first intermediate in the aqueous cleavage of the Si-H bond of Si(GeH3)2(OH)-H (a cluster model of SiGe) by F⁻, 3 further explicit waters, etchant at 1 mol/L, associative path; at this point: adduct | B3LYP-D4/C-PCM | internuclear distance of the scissile Si–H bond to the leaving group: 1.492 Å | Si–F distance to the incoming group: 1.799 Å | ∠(new ligand–central atom–leaving group): 89 deg